Computed values

BaLu₂O₄ in Pnma by r2SCAN (remark: without LO-TO splitting) -> highest-frequency Γ mode without LO–TO splitting 581 1/cm
Y₂ScCrS₆ in P2₁/c by r2SCAN (remark: without LO-TO splitting) -> highest-frequency Γ mode without LO–TO splitting 359 1/cm
FeV(PO₄)₂F₂ in P-1 by r2SCAN+U (remark: without LO-TO splitting) -> highest-frequency Γ mode without LO–TO splitting 1121 1/cm
CsNaS in P4/nmm by r2SCAN+rVV10 (remark: without LO-TO splitting) -> highest-frequency Γ mode without LO–TO splitting 223 1/cm